DFT results

With PBE0-D3(BJ)//ωB97X-D3(BJ), we obtain for the product complex (PC) for the ligand exchange Ta(CH$_{3}$)$_{2}$F$_{3}$(g) + Al(CH$_{3}$)$_{3}$(g) → Ta(CH$_{3}$)$_{3}$F$_{2}$(g) + Al(CH$_{3}$)$_{2}$F(g) (multiplicity: singlet) (remark: not checked against measurements) an enthalpy change from the free reactants at 298 K of -107.1 kJ/mol. Calculations on the product complex for the gas-phase silylation reaction ReCl$_{5}$ + Si$_{2}$H$_{6}$ → Re(SiH$_{3}$)Cl$_{4}$ + SiH$_{3}$Cl (triplet state) with PBE0-D3(BJ)//ωB97X-D3(BJ) (ωB97X-V for some structures) (remark: not checked against measurements; strong spin-orbit coupling is left out) yield an enthalpy change from the free reactants at 298 K of -83.2 kJ/mol. With ωB97M-V//ωB97X-D3(BJ), we obtain for the product complex of the gas-phase ligand exchange Mo((CH3)3CN)2(N(CH3)2)2 + AlH(CH3)2 → MoH((CH3)3CN)2(N(CH3)2) + Al(N(CH3)2)(CH3)2 (multiplicity: singlet) (remark: not checked against measurements) an enthalpy change from the free reactants at 298 K of -221.5 kJ/mol. With r2SCAN-D4//ωB97X-D3(BJ), we obtain for an intermediate of the gas-phase ligand exchange Ir(acac)(cod) + Al(CH3)2Cl → Ir(cod)Cl + Al(acac)(CH3)2 (singlet, with both the old and the new bonds; acac: acetylacetonate, cod: 1,5-cyclooctadiene) (remark: not checked against measurements) an enthalpy change from the free reactants at 298 K of -88.6 kJ/mol. Calculations on the reactant complex of the gas-phase abstraction Sc(MeCp)3 + CH3 → Sc(cyclo[C(CH2)CHCHCHCH])(MeCp)2 + CH4 (spin-1/2 state) with PBE0-D3(BJ)//ωB97X-D3(BJ) (remark: not checked against measurements) yield an enthalpy change from the free reactants at 298 K of -10.7 kJ/mol. Calculations on an intermediate of the gas-phase ligand exchange Co(EtCp)2 + AlH3 → CoH(EtCp) + AlH2(EtCp) (doublet, with both the old and the new bonds) with r2SCAN-D4//ωB97X-D3(BJ) (remark: not checked against measurements) yield an enthalpy change from the free reactants at 298 K of -75.9 kJ/mol. Calculations on the reactant complex of the gas-phase protolysis Nb((CH3)3CN)(N(CH3)2)3 + (CH3)2NNH2 → Nb(CH3N(CH3)NH)((CH3)3CN)(N(CH3)2)2 + HN(CH3)2 (singlet) with ωB97M-V//ωB97X-D3(BJ) (remark: not checked against measurements) yield an enthalpy change from the free reactants at 298 K of -41.5 kJ/mol. With ωB97M-V//ωB97X-D3(BJ), we obtain for the product complex of the gas-phase protolysis Co(Me-amd)2 + HCl → Co(Me-amd)Cl + HMe-amd (quartet; HMe-amd: N,N'-dimethylacetamidine, Me-amd: N,N'-dimethylacetamidinate) (remark: not checked against measurements) an enthalpy change from the free reactants at 298 K of -159.7 kJ/mol. Calculations on the product complex of the gas-phase ligand exchange Ni(dmap)2 + Si2H6 → NiH(dmap) + CH3N(CH3)CH2CH(CH3)OSiH2SiH3 (singlet; dmap: 1-dimethylamino-2-propoxide) with PBE0-D3(BJ)//ωB97X-D3(BJ) (remark: not checked against measurements) yield an enthalpy change from the free reactants at 298 K of -15.6 kJ/mol. With PW6B95-D3(BJ)//ωB97X-D3(BJ), we obtain for the pre-reactive complex in the gas-phase reaction of AlH(CH$_{3}$)$_{2}$ with (CH$_{3}$)$_{3}$CNH$_{2}$ forming Al((CH$_{3}$)$_{3}$CNH)(CH$_{3}$)$_{2}$ and H$_{2}$ (multiplicity: singlet) (remark: not checked against measurements) an enthalpy change from the free reactants at 298 K of -115.9 kJ/mol. With ωB97M-V//ωB97X-D3(BJ), we obtain for the product complex of the gas-phase ligand exchange VCl4 + BH3 → VHCl3 + BH2Cl (doublet) (remark: not checked against measurements) an enthalpy change from the free reactants at 298 K of -59.3 kJ/mol. With PW6B95-D3(BJ)//ωB97X-D3(BJ), we obtain for a reaction intermediate along the gas-phase insertion pathway from NiCl$_{2}$ and SiF$_{2}$ to Ni(SiClF$_{2}$)Cl (triplet PES, product bonds already made and reactant bonds still in place) (remark: not checked against measurements) an enthalpy change from the free reactants at 298 K of -103.0 kJ/mol. Calculations on the pre-reaction adduct of AlH(CH$_{3}$)$_{2}$ and (CH$_{3}$)$_{3}$CNH$_{2}$ on the gas-phase protolysis path yielding AlH((CH$_{3}$)$_{3}$CNH)(CH$_{3}$) + CH$_{4}$ (multiplicity: singlet) with r2SCAN-D4//ωB97X-D3(BJ) (remark: not checked against measurements) yield an enthalpy change from the free reactants at 298 K of -119.0 kJ/mol. With ωB97M-V//ωB97X-D3(BJ), we obtain for the pre-reactive complex in the gas-phase reaction of GaF$_{3}$ with CH$_{3}$CH(CH$_{3}$)OH forming Ga(CH$_{3}$CH(CH$_{3}$)O)F$_{2}$ and HF (multiplicity: singlet) (remark: not checked against measurements) an enthalpy change from the free reactants at 298 K of -134.3 kJ/mol. With r2SCAN-D4//ωB97X-D3(BJ), we obtain for the prereaction complex for the ligand exchange ZrH$_{2}$Cl$_{2}$(g) + SiH$_{4}$(g) → ZrH$_{3}$Cl(g) + SiH$_{3}$Cl(g) (multiplicity: singlet) (remark: not checked against measurements) an enthalpy change from the free reactants at 298 K of -41.6 kJ/mol. Calculations on the reactant complex of the gas-phase ligand exchange ScCp2Cl + AlCl3 → ScCpCl2 + AlCpCl2 (multiplicity: singlet) with ωB97M-V//ωB97X-D3(BJ) (remark: not checked against measurements) yield an enthalpy change from the free reactants at 298 K of -177.6 kJ/mol.